DFT results

K2CdSbH in P21/m, (010) surface, 7.2 Å film by HSEsol → IP 3.68 eV
(1 0 0) Na₂TlPS₄ surface in I-42m, tetragonal, 14.1 Å film by HISS+SOC → IP 6.63 eV